{"compound": "Cs2SrH4", "space_group": "I4/mmm, tetragonal", "method": "r2SCAN+rVV10", "m_e* [m0]": 0.72}
{"compound": "CrGaAl", "space_group": "P42/mmc", "method": "r2SCAN meta-GGA", "atomic volume [Å³ per atom]": 17.2}
{"compound": "Dy2Te4O11", "space_group": "C2/c", "method": "HSE06 hybrid DFT", "remark": "4f levels left out", "calculated minimum vertical gap between the valence and conduction bands [eV]": 4.73, "calculated electronic band gap E_g with SOC included [eV]": 4.60, "calculated minimum vertical band gap in the presence of SOC [eV]": 4.70}
{"compound": "LaCuS2", "space_group": "P21/c, monoclinic", "method": "HSE06 hybrid DFT", "calculated minimum vertical gap between the valence and conduction bands [eV]": 2.19, "calculated electronic band gap E_g with SOC included [eV]": 2.18}
{"compound": "Sr2ZnAs2", "space_group": "P-6m2, hexagonal", "method": "r2SCAN+rVV10", "formation energy [eV/atom]": -1.00}
{"compound": "Rh4Ge3P", "space_group": "Pm, monoclinic", "method": "r2SCAN meta-GGA", "shear elastic modulus [GPa]": 82.1, "modulus of elasticity [GPa]": 214, "Poisson coefficient": 0.30, "density ρ [g/cm3]": 9.27, "bulk modulus under hydrostatic loading [GPa]": 178, "Ranganathan–Ostoja-Starzewski anisotropy index": 0.38}
{"compound": "C14H13N5O5", "space_group": "P-1, triclinic", "method": "r2SCAN+rVV10", "electron effective mass along the a axis [m0]": 5.3, "m_e* at 22° from [1−1−1] [m0]": 30}
{"compound": "Y6Pt2Te3Se", "space_group": "C2/m, monoclinic", "method": "r2SCAN+rVV10", "Y 4d projected DOS at the Fermi level (states/eV per Y atom)": 0.70, "Pt 5d projected DOS at the Fermi level (states/eV per Pt atom)": 0.062, "Te 5s projected DOS at the Fermi level (states/eV per Te atom)": 0.006, "Te 5p projected DOS at the Fermi level (states/eV per Te atom)": 0.11, "Se 4p projected DOS at the Fermi level (states/eV per Se atom)": 0.049}
{"compound": "TiTaGeC", "space_group": "P-6m2, hexagonal", "method": "r2SCAN meta-GGA", "V_zz(Ti) [×10²¹ V/m²]": 0.86, "quadrupole asymmetry parameter for titanium": 0.00, "Ti quadrupolar coupling constant C_Q (absolute value) [MHz]": 5.16, "Ti NQR frequency ν_NQR (highest line) [MHz]": 1.11, "V_zz(Ta) [×10²¹ V/m²]": 4.82, "quadrupole asymmetry parameter for tantalum": 0.00}
{"compound": "Sr3Sn2As4", "space_group": "C2/c, monoclinic", "method": "r2SCAN+rVV10", "atomic volume [Å³ per atom]": 30.3}
{"compound": "Pd4Zn2GaSn", "space_group": "P4/mmm, tetragonal", "method": "r2SCAN meta-GGA", "L* value": 72, "a* value": 19, "CIELAB b* (+ yellow, − blue)": 7, "C*": 21}
{"compound": "Ti2Nb4In3C3", "space_group": "C2/c", "method": "r2SCAN meta-GGA", "formation energy [eV/atom]": -0.63}